Calculated properties

r2SCAN+rVV10 with HSE06 band edges predicts that TbAs(100) (Fm-3m) on GaP(110) (F-43m) (remark: this method failed a lab check: a barrier's change between two metals on one substrate; 4f levels left out) has a Schottky barrier Φ$_{n}$ of 1.18 eV and a Schottky barrier Φ$_{p}$ of 1.03 eV.

r2SCAN+rVV10 gives 4H SiC(11-20)/CdSe(11-20) (P6$_{3}$mc) a work of separation (WoS) of 0.98 J/m2, a shortest nearest-neighbour distance across the interface of 2.03 Å and an interface dipole Δ of -0.05 eV.

r2SCAN+rVV10 predicts that Sb(0001) on a La$_{2}$SiO$_{5}$(−101) (X1 oxyorthosilicate type) substrate has an interlayer distance at the interface of 2.49 Å.

r2SCAN with HSE06 band edges gives the Si(100)/LaSi interface, with segregated Ge (remark: this method failed its lab check) a Schottky barrier Φ$_{n}$ of 0.21 eV and a Schottky barrier Φ$_{p}$ of 0.91 eV.

r2SCAN+rVV10 gives Rh(111) on ZnO(11−20) (wurtzite structure) an interlayer distance at the interface of 2.08 Å.

r2SCAN+rVV10 with HSE06 band edges predicts that PtCoO$_{2}$(01-12) (R-3m) on BP(111)B (F-43m) (remark: this method failed a lab check: a barrier's change between two metals on one substrate) has a Schottky barrier Φ$_{n}$ of 1.33 eV and a Schottky barrier Φ$_{p}$ of 0.62 eV.

r2SCAN+rVV10 predicts that P4/mmm FePt(100) on I-4 BAsO4(100) has a shortest nearest-neighbour distance across the interface of 1.87 Å and an interface dipole Δ of -2.63 eV.

r2SCAN with hybrid band edges predicts that amorphous Be0.7Si0.3O1.3 on GaN (remark: a learned potential made the glass; this method failed a lab check: barrier for electrons) has a conduction-edge offset (Be$_{0.7}$Si$_{0.3}$O$_{1.3}$ relative to GaN) of 3.736 eV.

hybrid DFT (HSE06) gives C in place of Si at the interface of TiN(001) on Si(001) (1.35×10¹⁴ per cm²) (remark: an idealized interface; the same calculation in r2SCAN failed its lab check) a Φ$_{Bn}$ of 0.50 eV and a φ$_{B}$,p of 0.65 eV.

DFT (r2SCAN) predicts that the crystalline Mo$_{3}$Os/amorphous HfO$_{2}$ interface, with 4.5 O/nm² at the interface (remark: a learned potential made the glass; this method failed its lab check) has an effective work function of the metal on the dielectric of 4.449 eV.

DFT (r2SCAN) predicts that PdGa on CdTe(110) has an interfacial energy of 0.99 J/m2.

r2SCAN+rVV10 with HSE06 band edges gives a Rb2PtCl6(100)/Sc2O3(100) stack a valence band offset (Rb$_{2}$PtCl$_{6}$ relative to Sc$_{2}$O$_{3}$) of -1.26 eV and a conduction band offset (Rb$_{2}$PtCl$_{6}$ relative to Sc$_{2}$O$_{3}$) of -3.93 eV.

r2SCAN+rVV10 with HSE06 band edges predicts that R-3m Bi2Se3(0001) on F-43m ZnSe(111)A has a valence band offset (Bi$_{2}$Se$_{3}$ relative to ZnSe) of -0.71 eV.

r2SCAN+rVV10 with HSE06 band edges predicts that Pmc21 ScAlN2(100) [wurtzite (11-20)] on P63/mmc MoSe2(0001) has a valence band offset (ScAlN$_{2}$ relative to MoSe$_{2}$) of 0.66 eV and a conduction band offset (ScAlN$_{2}$ relative to MoSe$_{2}$) of 3.47 eV.

r2SCAN+rVV10 with HSE06 band edges predicts that NbB$_{2}$(10-11) (P6/mmm) on InN(10-10) (P6$_{3}$mc) (remark: this method failed a lab check: a barrier's change between two metals on one substrate) has a Schottky barrier Φ$_{n}$ of -0.75 eV and a Schottky barrier Φ$_{p}$ of 1.44 eV.

r2SCAN+rVV10 with HSE06 band edges predicts that a Co$_{3}$O$_{4}$(100) (Fd-3m)/K$_{2}$PtS$_{2}$(011) (Immm) junction has a valence band offset (Co$_{3}$O$_{4}$ relative to K$_{2}$PtS$_{2}$) of -1.23 eV and a conduction band offset (Co$_{3}$O$_{4}$ relative to K$_{2}$PtS$_{2}$) of -0.43 eV.

r2SCAN+rVV10 predicts that P63/mmc La(0001) on F-43m AlAs(110) (remark: this method failed a lab check: work of separation) has a work of separation (WoS) of 1.92 J/m2.

DFT (r2SCAN) gives the largely disordered Hf$_{3}$Cr/amorphous Al$_{2}$O$_{3}$ interface, with 4.5 O/nm² at the interface (remark: a learned potential made the glass) an electrode work function (WF) after interface cleavage of 3.656 eV.

DFT (r2SCAN) predicts that the crystalline AlCr/amorphous Al$_{2}$O$_{3}$ interface, with 7 O/nm² at the interface (remark: a learned potential made the glass; this method failed its lab check) has an effective work function of the metal on the dielectric of 3.656 eV.

DFT (r2SCAN) gives the ZnS(001)/LaIr$_{5}$ interface an interfacial energy of -0.95 J/m2.

r2SCAN+rVV10 gives Ag(001) on a Sb$_{2}$O$_{3}$(100) (valentinite type) substrate (remark: this method failed a lab check: a work of adhesion's change between two substrates) an interfacial cleavage energy of 0.39 J/m2, a W$_{ad}$ (capped at 2γ_metal) of 0.39 J/m2 and a contact angle (CA) of 135 degrees.

DFT (r2SCAN) gives NbRh on ZnO(10-10) an interfacial energy of 0.72 J/m2.

HSE06 with r2SCAN's spin-orbit shift gives a bilayer with HfSe$_{2}$ on top of GaSe a theoretical bandgap of GaSe of 2.983 eV and a theoretical bandgap of HfSe$_{2}$ of 1.132 eV.

r2SCAN+rVV10 predicts that SiO$_{2}$(101) (P4$_{1}$2$_{1}$2)/ML HfSe$_{2}$, which rearranged (remark: this method missed its lab check) has an out-of-plane ε$_{∞}$ of the film of 2.24.